Computed values

Within r²SCAN+rVV10, Ga(NMe2)3 adsorbed on bare amorphous InGaZnO4 (molecular adsorption, coverage 0.86 nm⁻²) (remark: the gap nearly closes, so it's sensitive to the cell and method; one small patch, and a learned potential made the glass; a bond of the surface opens) is found to have a net QTAIM charge of the adsorbate of 0.23 e and an adsorbate-induced shift of the vacuum level of -0.61 eV.

Within PW6B95-D3(BJ)//ωB97X-D3(BJ), the product complex of the gas-phase silylation Rh(cod)Cp + SiH4 → Rh(SiH3)(cod) + CpH (singlet; cod: 1,5-cyclooctadiene) (remark: not checked against measurements) is found to have a ΔH_298 with respect to the isolated reactants of 37.0 kJ mol⁻¹.

The band of the Si-N stretch of NH2 bonded to Hf and Si (mixed with the motion of the slab's own bonds; 2 modes per cell) at the reacting site after the step N-H* + HfCl4 → N-HfCl3* + HCl on α-cristobalite SiO2(101) with 4.9 NH2 per nm² (1.6 nm² cell) was studied in PBEsol (remark: one of several forms of this termination; the product may have lower forms), where its average length of the stretching bonds equals 1.748 angstrom.

the gas-phase dissociative ionization e⁻ + HfCl4(thf) → HfCl4⁺ + THF + 2 e⁻ (thf: tetrahydrofuran) was studied in B2GP-PLYP-D3(BJ)//ωB97X-D3(BJ) (remark: not checked against measurements), where its thermodynamic threshold energy at 0 K equals 12.48 eV.

Within r²SCAN+rVV10//rev-vdW-DF2, Ru(10-15) with adsorbed SiSiSi (remark: the same calculation in rev-vdW-DF2 missed its lab check; an adsorbate's atoms are at most weakly bonded to each other; some starts fell apart, so it may be short-lived) is found to have a formation energy w.r.t. SiH4(g) + H2(g) of -6.79 eV.

the transformation of CH3COOH + SiF(NH2)2(NHSiH3) into SiF(NH2)2(OC(O)(CH3)) + SiH3(NH2) with H2O as the solvent (non-ionized species at 1 mol·L⁻¹ in pure water, solvent not modeled explicitly) was studied in ωB97M-V/C-PCM//B3LYP-D4 (remark: checked against only a few measurements), where its ΔG_rxn at 25 °C equals -20.7 kJ mol⁻¹.

An O atom (bonded to 2 Ga and 2 Zn; 3.19 Å from the defect) at an O vacancy (charge 0; the missing O was bonded to 1 In, 1 Ga and 2 Zn; nearest metals Ga at 1.6 Å, Zn at 1.7 Å, In at 2.4 Å, Zn at 2.6 Å and Zn at 3.3 Å) in amorphous 1:1:4 indium-gallium-zinc oxide was studied in LAK on r²SCAN geometries (remark: such values missed their lab check; a learned potential made the glass), where its NQCC C_Q for ¹⁷O equals -1.98 MHz.

Ru(tmm) adsorbed on Al-terminated RuAl(100) (tmm: trimethylenemethane) was studied in optB88-vdW//rev-vdW-DF2 (remark: the same calculation in rev-vdW-DF2 missed its lab check), where its reaction energy of formation from solid ruthenium, gaseous CH4 and gaseous H2 equals 3.89 eV.